{"compound": "SrMnTeO6", "space_group": "P312", "method": "MS-PBEl", "net magnetic moment [μB per atom]": 0.33}
{"compound": "YInOTe2", "space_group": "P4/nmm", "system": "in the YInOSe2 lattice", "method": "DFT (PBEsol)", "density of states within about 0.2 eV of the Fermi level [states/eV per atom]": 0.391}
{"compound": "BaRhO6I", "space_group": "P312", "method": "r2SCAN meta-GGA", "remark": "doubtful: two programs disagree under PBEsol", "calculated smallest direct gap [eV]": 2.206}
{"compound": "UAuSb2", "space_group": "P4/nmm", "system": "(001) plane strained biaxially by +3%, remaining dimensions unchanged", "method": "DFT (PBEsol)", "remark": "doubtful", "energy relative to the unstrained cell [meV/atom]": 26.02}
{"compound": "Rh3CuAl4", "space_group": "P4/mmm", "method": "DFT (PBEsol)", "density of states within about 0.2 eV of the Fermi level [states/eV per atom]": 0.227, "shear modulus (Hill average) [GPa]": 99.72, "Young's modulus (Hill average) [GPa]": 254.4, "elastic constant C11 [GPa]": 308.7, "elastic constant C12 [GPa]": 128.9, "elastic constant C13 [GPa]": 138.9}
{"compound": "AlGa", "space_group": "R-3m", "system": "-1.5% biaxial strain in the (0001) plane, other dimensions held", "method": "DFT (PBEsol)", "density of states within about 0.2 eV of the Fermi level [states/eV per atom]": 0.392, "mean Fermi velocity [10⁵ m/s]": 14.14, "energy relative to the unstrained cell [meV/atom]": 3.962, "mean in-plane stress, positive in tension [GPa]": -2.648}
{"compound": "Mg2CuInSe4", "space_group": "I-4", "system": "at 6 GPa", "method": "PBE0", "calculated smallest direct gap [eV]": 2.895}
{"compound": "rhombohedral BiFeO3", "space_group": "R3c", "system": "+5.4% shear strain between [1-100] and [11-20]", "method": "LMBJ", "net magnetic moment [μB per atom]": 0.00, "expt.": "BiFeO3 (perovskite): saturation moment per atom = 0.01 μB (in a saturating field, 5 K, weak ferromagnetism of canted antiferromagnet, epitaxial film, SQUID magnetometry)"}